[r2SCAN] Re diffusion along the Σ7 (21-30)[0001] symmetric tilt grain boundary in hcp Ru (remark: this method missed its lab check): solute segregation energy from the preferred site in bulk ruthenium (negative for binding) = -0.15 eV